Simulation summary

Crystal  Case  Method  Remark  Result
amorphous SiO2 surface at a coverage of 4.1 OH per nm²  Hf atom (in C3H8HfN; bonded to N, and to 4 O of the surface) of the adsorbed product of the step O-H* + (O)2Hf(NEtMe)2* → (O)3Hf(NEtMe)* + HNEtMe (earlier: Hf(NEtMe)4 binds at O-H and loses NEtMe as HNEtMe, then the grafted group loses NEtMe as HNEtMe to another O-H), coverage = 0.69/nm2  r2SCAN+rVV10  one small patch, and a learned potential made the glass; the surface is metastable, as it has a lower form; the product may have lower forms  hafnium–nitrogen bond length 1.97 Å; d_min(Hf_ads–O_surf) 2.01 Å; d_max(Hf–O_surf) 2.33 Å; height h above the top non-H atom of the adsorbate-free slab 0.1 Å
interstitial O in a-InGaZnO4 at a reduced density of 5.53 g/cm³  at a site where it rests at charge 0 as a peroxide ion, with O bonded to Ga at 1.86 Å, and O bonded to Zn at 2.12 Å, Zn at 2.14 Å, In at 2.22 Å  HSE06  a learned potential made the glass; not checked against measurements, and a related check on crystals missed; a single hole may be bound too weakly; one site in one model  (0/-) thermodynamic transition level below the conduction band edge -0.01 eV; (-/2-) thermodynamic transition level below the conduction band edge 1.34 eV; (0/-) thermodynamic transition level above the valence band edge 2.62 eV; (-/2-) thermodynamic transition level above the valence band edge 1.27 eV
3-atom Au cluster adsorbed on H-passivated Si(100)-2×1, one H bonded to every dimer atom  lowest energy found, reactions with the surface allowed  rev-vdW-DF2  the same calculation in r2SCAN+rVV10 missed its lab check; it reacts with the surface, and a lower structure may well be missing  Eb = [n E_adatom/slab − E_cluster/slab − (n − 1) E_slab]/n 0.41 eV; ΔE per atom relative to bulk metal 0.81 eV; cluster binding energy per atom with respect to atoms in vacuum (> 0 if bound) 2.56 eV
monoclinic hafnia  phosphorus substituting for hafnium, N↑ − N↓ equivalent to 0 μB at q = +1 and 1 μB at q = 0, higher-lying local minimum at q = 0  r2SCAN + one-dimensional multiphonon theory with HSE06 coupling  one charge is never the lowest (negative U); from an extrapolated curve; near or past the s-wave limit, so it only shows fast capture; such values missed their lab check badly, and real capture can be far faster  direct multiphonon-emission cross section for conduction-band electron capture at room temperature, q = +1 3.8e-15 cm²
adsorbed H2S on bare Ru(0001)  molecular adsorption, coverage 0.99 nm⁻²  rev-vdW-DF2  the same calculation in r2SCAN+rVV10 missed its lab check; at best metastable, as a reacted form is lower in r2SCAN+rVV10  adsorption energy, defined as E(adsorbate/surface) − E(surface) − E(free adsorbate) -1.17 eV
gaseous IrH2Cl  name: chlorodihydridoiridium  ωB97M-V without VV10//ωB97X-D3(BJ)  -  net dipole moment 2.76 D